1. YMg8Cu4 (I4/mmm): DFT (r2SCAN) Y 4d partial density of states at the Fermi level per eV per Y atom 1.86, Cu 3d partial density of states at the Fermi level per eV per Cu atom 0.082